hybrid DFT (HSE06) run on interstitial H in amorphous InGaZnO4 of low density (5.24 g/cm³), mean over 5 sites with 2 Zn around the site (remark: a learned potential made the glass; probably too shallow; leaves out levels buried in the valence band) finished: filled Kohn-Sham level of H relative to the conduction band minimum (charge -1) = -2.03 eV
DFT (r2SCAN) run on amorphous indium gallium zinc oxide with an atomic ratio of In:Ga:Zn = 4:2:3, O atom (bonded to 3 In; 3.96 Å from the defect) at interstitial H (charge -1; as H on metal; nearest metals In at 1.8 Å, In at 2.2 Å, Zn at 2.4 Å, In at 2.5 Å and In at 3.1 Å) (remark: such values missed their lab check; a learned potential made the glass; usually not the lowest form at this charge) finished: quadrupole coupling C_Q of ¹⁷O = 5.14 MHz, field-gradient asymmetry η = 0.12
RPBE//rev-vdW-DF2 run on reaction Mo(N(CH3)2)2* + H* → Mo(N(CH3)2)* + HN(CH3)2* on Mo(110) (remark: the saddle is only one stage's, and another may be higher; DFT didn't follow the whole path) finished: activation barrier from the separately adsorbed reactants = 1.55 eV
r2SCAN+rVV10 run on MgCp2 adsorbed on dried amorphous SiO2, with strained, exposed Si and 1.4 free OH per nm², coverage 0.69 per nm², intact (remark: partly dissociated, with a bond stretched by over 18%; one small patch, and a learned potential made the glass; the surface is metastable, as it has a lower form; at best metastable, as a reacted form is lower in r2SCAN+rVV10) finished: net Bader charge on the adsorbate = 0.19 e, vacuum level shift on adsorption = -0.81 eV
HSE06 + one-dimensional multiphonon theory run on monoclinic hafnium oxide, Hf monovacancy (V(Hf)), overall spin moment 0 μB when the defect charge is -2, 1 μB when it is -3, metastable arrangement when it is -3 (remark: one charge is never the lowest (negative U); the carrier changes its orbital on the way; one vibration describes it poorly; from an extrapolated curve; such values missed their lab check badly, and real capture can be far faster) finished: direct multiphonon capture cross-section at 300 K (electron capture at charge -2) = 1.4e-20 cm², direct multiphonon capture cross-section at 150 K (electron capture at charge -2) = 4e-22 cm², direct multiphonon capture cross-section at 450 K (electron capture at charge -2) = 1.1e-19 cm², direct multiphonon capture coefficient at 300 K (electron capture at charge -2) = 1.3e-13 cm³/s, activation energy of the capture cross-section near 300 K (electron capture at charge -2) = 0.14 eV
DFT (PBEsol) run on interstitial-site O at the 86° asymmetric boundary joining (8 -9 1 5) and (4 -3 -1 -15) grain surfaces in Ru (hcp), site ranked 27 of 143 by stability with a machine-learned interatomic potential (1 = most stable), 0.97 solute atoms/nm² (remark: not checked against measurements) finished: segregation energy from its most stable site in bulk Ru (negative if bound) = -1.90 eV
transition-state theory on HSE06-D3(BJ)//r2SCAN+rVV10 run on otherwise H-passivated Si(001) 2×1 strained −1.5% in plane, reaction Cl* + H* → HCl(g) (recombinative desorption) at the two atoms of one dimer (Si-Cl and Si-H), 2.29 nm² surface cell (remark: r2SCAN+rVV10 missed its lab check on barriers; the products lie above the transition state; the saddle may be that of another motion) finished: log10 of the rate constant of crossing the barrier in s⁻¹ (400 °C) = -5.7, log10 of the rate constant of crossing the barrier in s⁻¹ (600 °C) = -1.0, log10 of the rate constant of crossing the barrier in s⁻¹ (800 °C) = 2.0, log10 of the rate constant of crossing the barrier in s⁻¹ (1000 °C) = 4.0
r2SCAN ΔSCF on r2SCAN+rVV10 geometries run on bare β-Si3N4(0001), Si atom (in ClH2Si; bonded to 2 H and Cl, and to N of the surface) of reacted SiH2Cl2 (split into ClH2Si (on N and Si) and Cl (on Si)), coverage 0.67 per nm² (remark: its lab check passed, but had no case like this; the surface is metastable, as it has a lower form; other products may be lower) finished: core-level Si 2p3/2 binding energy (from the vacuum level of the adsorbate-free surface, calibrated to one measured line) = 107.77 eV, core-level Si 2p3/2 binding-energy shift (relative to the substrate's own line) = 0.96 eV, initial-state part of the Si 2p3/2 shift (relative to the substrate's own line) = 0.71 eV, final-state (screening) part of the Si 2p3/2 shift (relative to the substrate's own line) = 0.25 eV